{"formula": "CsKBaCdBi2", "sg": "Pmc21", "xc": "r²SCAN+rVV10", "mean net atomic charge of Cs from Bader analysis [e]": 0.61, "mean net atomic charge of K from Bader analysis [e]": 0.74, "mean net atomic charge of Ba from Bader analysis [e]": 1.26, "mean net atomic charge of Cd from Bader analysis [e]": 0.06, "mean net atomic charge of Bi from Bader analysis [e]": -1.34}
{"formula": "KFeH4P4O14", "sg": "P-1", "xc": "r²SCAN+U+rVV10", "mean net atomic charge of K from Bader analysis [e]": 0.90, "mean net atomic charge of Fe from Bader analysis [e]": 2.08, "mean net atomic charge of H from Bader analysis [e]": 0.68, "mean net atomic charge of P from Bader analysis [e]": 3.89, "mean net atomic charge of O from Bader analysis [e]": -1.52}